First-principles data

According to rev-vdW-DF2, layer of C adatoms on the (10-15) surface of Ru (A = 1.35 nm²) (remark: the surface itself rearranges; lies above a mixture of thinner and denser layers in rev-vdW-DF2) has a mean formation energy per adsorbate at 11.8 per nm², against CH4(g) and H2(g) of 1.52 eV. At the rev-vdW-DF2 level, Si-terminated C49-TiSi2(021) (unit cell with a < c < b) with an adsorbed layer of CH3C (A = 1.36 nm²) (remark: not checked against measurements) shows a mean formation energy per adsorbate at 0.7 per nm², against CH4(g) and H2(g) of 1.42 eV, a mean formation energy per adsorbate at 3.7 per nm², against CH4(g) and H2(g) of 1.39 eV, a mean formation energy per adsorbate at 5.2 per nm², against CH4(g) and H2(g) of 1.63 eV, a mean formation energy per adsorbate at 7.4 per nm², against CH4(g) and H2(g) of 1.89 eV and a mean formation energy per adsorbate at 8.1 per nm², against CH4(g) and H2(g) of 2.11 eV. At the optB88-vdW//rev-vdW-DF2 level, SiF on Ir(211) (A = 1.09 nm²) shows an average formation energy ΔE_form per adsorbed species at 11.0 adsorbates/nm², with gaseous HF, SiH4 and H2 as references of -2.86 eV. At the RPBE//rev-vdW-DF2 level, the Rh(211) surface with a layer of adsorbed MeCp ligands (A = 1.07 nm²) (remark: not checked against measurements; a forced packing, past saturation) shows a mean formation energy per adsorbate at 3.7 per nm², against CH4(g) and H2(g) of 7.64 eV, a mean formation energy per adsorbate at 4.7 per nm², against CH4(g) and H2(g) of 8.04 eV and a mean formation energy per adsorbate at 5.6 per nm², against CH4(g) and H2(g) of 8.50 eV. According to r²SCAN+rVV10//rev-vdW-DF2, an adsorbed (CH3)3CN layer on Si-terminated h-MoSi2(10-11) (A = 1.07 nm²) (remark: not checked against measurements; the surface itself rearranges; a forced packing, past saturation) has an average formation energy ΔE_form per adsorbed species at 4.7 adsorbates/nm², with gaseous CH4, NH3 and H2 as references of 3.22 eV. According to rev-vdW-DF2, an adlayer of NH on Ni(111) (0.85 nm² cell) (remark: not checked against measurements; the surface itself rearranges) has a mean formation energy per adsorbate at 11.8 per nm², against NH3(g) and H2(g) of 0.34 eV, a mean formation energy per adsorbate at 13.0 per nm², against NH3(g) and H2(g) of 0.50 eV and a mean formation energy per adsorbate at 14.2 per nm², against NH3(g) and H2(g) of 0.65 eV. According to r²SCAN+rVV10//rev-vdW-DF2, N(CH3)2 on Mo(321) (A = 1.11 nm²) has an average formation energy ΔE_form per adsorbed species at 6.3 adsorbates/nm², with gaseous CH4, NH3 and H2 as references of 1.08 eV. At the r²SCAN+rVV10//rev-vdW-DF2 level, OH adlayer on the Si-terminated CoSi2 (111) facet (A = 1.12 nm²) (remark: not checked against measurements; the surface itself rearranges; lies above a mixture of thinner and denser layers in rev-vdW-DF2; the thin slab's top layer has slid) shows a mean formation energy per adsorbate at 5.4 per nm², against H2O(g) and H2(g) of -1.15 eV, a mean formation energy per adsorbate at 8.1 per nm², against H2O(g) and H2(g) of -1.21 eV and a mean formation energy per adsorbate at 9.9 per nm², against H2O(g) and H2(g) of -1.14 eV. According to RPBE//rev-vdW-DF2, an adlayer of atomic Si on Si-terminated IrSi(011) (axes b < a < c) (1.57 nm² cell) (remark: not checked against measurements; at best metastable in rev-vdW-DF2) has a mean formation energy per adsorbate at 15.3 per nm², against SiH4(g) and H2(g) of -0.08 eV and a mean formation energy per adsorbate at 17.8 per nm², against SiH4(g) and H2(g) of 0.09 eV. At the optB88-vdW//rev-vdW-DF2 level, I/PtSi(011), Si-terminated, axes b < a < c (A = 1.58 nm²) (remark: not checked against measurements) shows an average formation energy per adsorbate at a coverage of 0.6 nm⁻², relative to gas-phase I2 of -1.62 eV, an average formation energy per adsorbate at a coverage of 2.5 nm⁻², relative to gas-phase I2 of -1.65 eV, an average formation energy per adsorbate at a coverage of 3.8 nm⁻², relative to gas-phase I2 of -1.66 eV, an average formation energy per adsorbate at a coverage of 5.1 nm⁻², relative to gas-phase I2 of -1.67 eV, an average formation energy per adsorbate at a coverage of 5.7 nm⁻², relative to gas-phase I2 of -1.52 eV and an average formation energy per adsorbate at a coverage of 6.3 nm⁻², relative to gas-phase I2 of -1.40 eV. At the rev-vdW-DF2 level, an adlayer of Me-amd on Al-terminated RuAl(100) (1.61 nm² cell, Me-amd: N,N'-dimethylacetamidinate) (remark: not checked against measurements; at best metastable in rev-vdW-DF2; a forced packing, past saturation) shows an average formation energy ΔE_form per adsorbed species at 5.0 adsorbates/nm², with gaseous CH4, NH3 and H2 as references of 3.71 eV. At the r²SCAN+rVV10//rev-vdW-DF2 level, an adlayer of Cp on Si-terminated NbSi2(10-12) (A = 1.53 nm²) (remark: not checked against measurements) shows a mean formation energy per adsorbate at 4.6 per nm², against CH4(g) and H2(g) of 6.37 eV. According to rev-vdW-DF2, the (110) facet of CoAl, Al/Co-terminated, with adsorbed CN (A = 0.91 nm²) (remark: not checked against measurements) has an average formation energy ΔE_form per adsorbed species at 1.1 adsorbates/nm², with gaseous CH4, NH3 and H2 as references of 1.63 eV, an average formation energy ΔE_form per adsorbed species at 2.2 adsorbates/nm², with gaseous CH4, NH3 and H2 as references of 1.61 eV, an average formation energy ΔE_form per adsorbed species at 3.3 adsorbates/nm², with gaseous CH4, NH3 and H2 as references of 1.60 eV, an average formation energy ΔE_form per adsorbed species at 4.4 adsorbates/nm², with gaseous CH4, NH3 and H2 as references of 1.57 eV, an average formation energy ΔE_form per adsorbed species at 5.5 adsorbates/nm², with gaseous CH4, NH3 and H2 as references of 1.75 eV and an average formation energy ΔE_form per adsorbed species at 6.6 adsorbates/nm², with gaseous CH4, NH3 and H2 as references of 1.90 eV.